Ti8Ni8In3 (P4/m) | DFT-r2SCAN | density: 6.90 g/cm^3 | E_compound − E_competing phases: 120 meV/atom | cohesive energy: 4.62 eV per atom | N(EF): 0.59 per eV per atom
RbTe6 (Cmmm, #65) | r2SCAN+rVV10 | density: 5.50 g/cm^3 | E_compound − E_competing phases: 86 meV/atom | cohesive energy: 2.50 eV per atom | N(EF): 0.17 per eV per atom
HfTaSi3Cl (Cmcm) | r2SCAN+rVV10 | cell volume per atom: 17 Å3/atom
Tl2CuPdCl6 (P21/m, #11) | r2SCAN+rVV10 | density: 4.12 g/cm^3 | cohesive energy: 3.02 eV per atom